* elemental sulfur (S) (Cmcm), at 4 GPa: HSE06+D3 (remark: without LO-TO splitting) highest-frequency Γ mode without LO–TO splitting 783 cm⁻¹ [lab value: S (orthorhombic (rhombic), Fddd) at ambient pressure: highest zone-centre phonon 477 cm⁻¹ (100 K, Raman-active Ag internal mode, Raman scattering)]
* Ga4BiSb3 (I4mm): rVV10 (remark: without LO-TO splitting) highest-frequency Γ mode without LO–TO splitting 173 cm⁻¹
* La3InS6 (R3): DFT (r2SCAN) (remark: without LO-TO splitting) highest-frequency Γ mode without LO–TO splitting 307 cm⁻¹
* RuPtNi2Ge2 (P4mm): PET-OMat-S (machine-learned potential) (remark: without LO-TO splitting) highest-frequency Γ mode without LO–TO splitting 281 cm⁻¹
* Ba2LaRuO6 (R-3), (0001) biaxial strain, ε = +1.5%: DFT (PBEsol) (remark: not the ground state; without LO-TO splitting) highest-frequency Γ mode without LO–TO splitting 711 cm⁻¹
* GePb3 (I-42d): DFT (LDA) (remark: without LO-TO splitting) highest-frequency Γ mode without LO–TO splitting 185 cm⁻¹
* Pb2SnSe3 (P-3m1): DFT (PBEsol) (remark: without LO-TO splitting) highest-frequency Γ mode without LO–TO splitting 154 cm⁻¹
* Zr2NbTe2 (I4/mmm): vdW-DF2 (remark: without LO-TO splitting) highest-frequency Γ mode without LO–TO splitting 203 cm⁻¹
* AuIn3P2Se2 (P-4m2): DFT (LDA) (remark: without LO-TO splitting) highest-frequency Γ mode without LO–TO splitting 323 cm⁻¹
* AlB2-type zirconium boride (P6/mmm), uniaxially strained by -2.4% along [1-100], zero transverse strain: DFT (r2SCAN) (remark: without LO-TO splitting) highest-frequency Γ mode without LO–TO splitting 846 cm⁻¹
* BaVF6 (R-3m): DFT (r2SCAN) (remark: without LO-TO splitting) highest-frequency Γ mode without LO–TO splitting 628 cm⁻¹
* ordered Ag2PtIn0.5Al0.5 (P-6m2): hybrid DFT (HSE06) (remark: without LO-TO splitting) highest-frequency Γ mode without LO–TO splitting 236 cm⁻¹